Simulation summary

r²SCAN run on FeSi (Pm-3m, No. 221), +1.5% biaxial strain in the (111) plane (remark: doubtful: the k-mesh, or the interpolation on it, may be too coarse) finished: density of states within about 0.2 eV of the Fermi energy = 0.262 states/eV per atom, average Fermi velocity = 1.474 10⁵ m/s
AM05 run on MnB₄ (Pnnm, No. 58) finished: density of states within about 0.2 eV of the Fermi energy = 0.206 states/eV per atom, DOS spin polarization near E_F = -12.13 %, maximum site-projected spin moment = 0.537 Bohr magnetons
rev-vdW-DF2 run on V₂Se (P4/nmm, No. 129), +2.4% uniaxial strain along [001], other dimensions held finished: density of states within about 0.2 eV of the Fermi energy = 0.858 states/eV per atom, energy relative to the unstrained structure = 1.797 meV atom⁻¹, uniaxial stress (tension positive) = 1.435 GPa
r²SCAN run on ordered In₀.₄Ga₀.₆As₀.₄Sb₀.₆ (R3m, No. 160), on the lattice of In2Ga3P2Sb3 finished: density of states within about 0.2 eV of the Fermi energy = 0.029 states/eV per atom
LDA+SOC run on UNi2P2 (P4/nmm) finished: density of states within about 0.2 eV of the Fermi energy = 1.502 states/eV per atom, maximum site-projected spin moment = 1.260 Bohr magnetons, highest atom-resolved orbital moment m_L in absolute value = 2.101 Bohr magnetons
r2SCAN+D4 run on Cu₂Ag₇ (P-31m, No. 162), at 12 GPa finished: density of states within about 0.2 eV of the Fermi energy = 0.216 states/eV per atom
LAK run on Zr₂WSi₂ (P4/mbm, No. 127), +2.4% biaxial strain in the (001) plane, other dimensions held finished: density of states within about 0.2 eV of the Fermi energy = 0.301 states/eV per atom
WC run on MnCu4ZnGaSn (P4/mmm) finished: density of states within about 0.2 eV of the Fermi energy = 0.316 states/eV per atom, DOS spin polarization near E_F = -22.68 %, maximum site-projected spin moment = 3.458 Bohr magnetons
LDA run on NiRu (Pm-3m, No. 221) finished: density of states within about 0.2 eV of the Fermi energy = 1.101 states/eV per atom, average Fermi velocity = 4.353 10⁵ m/s
v2-sregTM run on MnAu₂Ag₆ (P-1, No. 2), +1% uniaxial strain along [100] finished: density of states within about 0.2 eV of the Fermi energy = 0.334 states/eV per atom, DOS spin polarization near E_F = -17.84 %, maximum site-projected spin moment = 4.036 Bohr magnetons
BLYP run on CoVO₄ (Cmmm, No. 65) (remark: doubtful) finished: density of states within about 0.2 eV of the Fermi energy = 0.497 states/eV per atom
optB88-vdW run on TiNi₂Al₅ (Cm, No. 8) finished: density of states within about 0.2 eV of the Fermi energy = 0.462 states/eV per atom
HSE06+D3(BJ) run on Nb₂Se (P4/nmm, No. 129), +1% biaxial strain in the (001) plane finished: density of states within about 0.2 eV of the Fermi energy = 0.426 states/eV per atom, energy relative to the unstrained structure = 4.046 meV atom⁻¹, mean biaxial stress (tension positive) = 3.987 GPa
LDA run on ZrSnSSe₃ (Cm, No. 8), +1.6% biaxial strain in the (100) plane, other dimensions held finished: density of states within about 0.2 eV of the Fermi energy = 0.267 states/eV per atom
TM run on antifluorite Be₂Si finished: density of states within about 0.2 eV of the Fermi energy = 0.148 states/eV per atom
r²SCAN run on Fe6PtPdAg2 (P4mm), on the lattice of Fe6PtPdNi2 finished: density of states within about 0.2 eV of the Fermi energy = 0.579 states/eV per atom, maximum site-projected spin moment = 3.107 Bohr magnetons